Compound  Case  Method  Remark  Result
Janus monolayer SiGeTe<sub>2</sub> of SnS type with Si–Te in the top sublayer and Ge–Te in the bottom sublayer  displacement oriented along the diagonal, cell and atoms relaxed  r²SCAN+rVV10  not checked against measurements; the gap closes away from the polar form, so it's sensitive to the k-mesh; the gap closes, so it's sensitive to the k-mesh  total energy with respect to the polar structure 31.46 meV per 4-atom cell
SnS-type PbSnSSe monolayer with Sn and Se on top and Pb and S on the bottom  second-lowest form kept from a search in a 2×2 cell, on the polar form's lattice, space group Cmm2  r²SCAN+rVV10  not checked against measurements; only roughly relaxed, and may have returned to the polar or another known form  total energy with respect to the polar structure 6.00 meV per 4-atom cell; absolute potential difference between the vacua on its two sides 0.78 V; vertical centre-to-centre distance between the highest and lowest atoms 2.82 Å